According to DFT-r2SCAN, the (010) surface plane of MoCrY<sub>2</sub>CSi<sub>2</sub> (space group Cm) (3.7 Å film) has a mean distance to the nearest neighbour of 2.170 Å, a distance between the film's outermost nuclei of 2.135 Å and a shortest distance between two atoms of 1.857 Å. According to mBEEF, Mo<sub>3</sub>TiS<sub>6</sub>Se<sub>2</sub> (space group Pmm2) has a density of states within about 0.4 eV of the Fermi level of 0.332 states/eV per atom. At the DFT-PBEsol level, B substituting for C (next to 5 Al) in Al4Zr2C5 (space group R-3m) (1 in 15) shows a substitution energy of 2.13 eV. At the DFT (LDA) level, the (110) surface of WNi2Cu (space group P4/mmm) (5.6 Å film) shows a work function of 4.64 eV. According to DFT-PBEsol, PtCeSi (space group I4<sub>1</sub>md) has a lattice constant a of 4.071 Å and a lattice constant c of 14.64 Å. Measurements on it find a = 4.202, c = 14.484 Å (LaPtSi type). According to SevenNet-l3i5 (machine-learned potential), the (101) surface plane of CoCr<sub>2</sub>B<sub>2</sub> (space group P4/mbm) (9.1 Å film) has a surface energy of 3.79 J/m². At the DFT-r2SCAN level, a neutral Au monovacancy in Ag<sub>2</sub>Au<sub>3</sub>Sr (space group P6/mmm) (36-atom cell) shows a mean outward shift of the defect site's first shell of neighbours of -0.056 Å and a largest shift of a host atom of 0.092 Å. According to HISS, Ga-III (space group I4/mmm) has a density of states within about 0.4 eV of the Fermi level of 0.335 states/eV per atom.